Calculated properties

NaAgF2 (Fd-3m), ion: Na, by: vacancy, directions: 1 by r2SCAN (on a learned potential's structures, which DFT didn't relax again where its forces were small, with any size correction from that potential's own relaxations) => migration barrier for Na by vacancies 0.64 eV
tetragonal Na3SbS4 (P-421c), ion: Na, by: vacancy, directions: 1 by r2SCAN (on a learned potential's structures, which DFT didn't relax again where its forces were small, with any size correction from that potential's own relaxations) => migration barrier for Na by vacancies 0.05 eV
Na2WO4 (Fd-3m), ion: Na, by: vacancy, directions: 1 by r2SCAN (on a learned potential's structures, which DFT didn't relax again where its forces were small, with any size correction from that potential's own relaxations) => migration barrier for Na by vacancies 0.61 eV